Computed values

La2YNi9 (R-3m, No. 166) by PET-OMat-S (machine-learned potential) (remark: without LO-TO splitting) → highest zone-center phonon 295 cm⁻¹
NiCo2Al3 (I4/mmm, No. 139) by GGA-PBEsol (remark: without LO-TO splitting) → highest zone-center phonon 383 cm⁻¹
Ti4CoAu (P4/mmm, No. 123) by SevenNet-0 (machine-learned potential) (remark: without LO-TO splitting) → highest zone-center phonon 243 cm⁻¹
Ni2Cu7 (P-31m, No. 162) by SevenNet-l3i5 (machine-learned potential) (remark: without LO-TO splitting) → highest zone-center phonon 248 cm⁻¹
Sr4GeSeCl2 (P2/m) by PET-OMAD-S (machine-learned potential) (remark: without LO-TO splitting) → highest zone-center phonon 178 cm⁻¹
Zr3Pd (Pm-3n, No. 223) by GGA-PBEsol (remark: without LO-TO splitting) → highest zone-center phonon 239 cm⁻¹
tungstic oxide (P6/mmm, No. 191) by r²SCAN (remark: without LO-TO splitting) → highest zone-center phonon 879 cm⁻¹
ScVB2O6 (R-3, No. 148) by PET-OMat-S (machine-learned potential) (remark: without LO-TO splitting) → highest zone-center phonon 1175 cm⁻¹
zirconium silicon selenide (P4/nmm, No. 129) by GGA-PBEsol (remark: without LO-TO splitting) → highest zone-center phonon 343 cm⁻¹
Al5N3PBi (R3m, No. 160) by PET-OMAD-S (machine-learned potential) (remark: without LO-TO splitting) → highest zone-center phonon 757 cm⁻¹
La6Sn3O2 (I4/mmm, No. 139) by MACE-MPA-0 (machine-learned potential) (remark: without LO-TO splitting) → highest zone-center phonon 246 cm⁻¹
Cs4RbAuO2Se (P4/mmm, No. 123) by SevenNet-l3i5 (machine-learned potential) (remark: without LO-TO splitting) → highest zone-center phonon 522 cm⁻¹
Cs2NbBr2I4 (I4/mmm) by GGA-PBEsol (remark: without LO-TO splitting) → highest zone-center phonon 232 cm⁻¹
Ta5Sb (Cmmm, No. 65) by GGA-PBEsol (remark: without LO-TO splitting) → highest zone-center phonon 202 cm⁻¹
SrIr2SiGe (I4mm, No. 107) by MACE-MPA-0 (machine-learned potential) (remark: without LO-TO splitting) → highest zone-center phonon 326 cm⁻¹
C20H12N4S4 (C2/c, No. 15), at 1 GPa by r2SCAN+D3(BJ) (remark: without LO-TO splitting) → highest zone-center phonon 3261 cm⁻¹
CoSnBiSb (Pm, No. 6) by MACE-MPA-0 (machine-learned potential) (remark: without LO-TO splitting) → highest zone-center phonon 211 cm⁻¹
CuGaSiTe4 (I-4, No. 82) by PBEsol+D3(BJ) (remark: without LO-TO splitting) → highest zone-center phonon 352 cm⁻¹
SnMgS2 (I-42d, No. 122) by GGA-PBEsol (remark: without LO-TO splitting) → highest zone-center phonon 329 cm⁻¹
CoPtPdCu (F-43m, No. 216) by MACE-MPA-0 (machine-learned potential) (remark: without LO-TO splitting) → highest zone-center phonon 187 cm⁻¹
TiV4Mo (F-43m, No. 216) by HSE (remark: without LO-TO splitting) → highest zone-center phonon 351 cm⁻¹
TiMnCo4Pb2 (P4/nmm) by GGA-PBEsol (remark: without LO-TO splitting) → highest zone-center phonon 247 cm⁻¹
Sr2Fe2BiSbN (Cm, No. 8) by PET-OMat-S (machine-learned potential) (remark: without LO-TO splitting) → highest zone-center phonon 880 cm⁻¹
NiAu5 (C2/m, No. 12) by EAM (force field) (remark: doubtful: it relaxed to a cell whose proportions differ from the given one's by over 8%; without LO-TO splitting) → highest zone-center phonon 168 cm⁻¹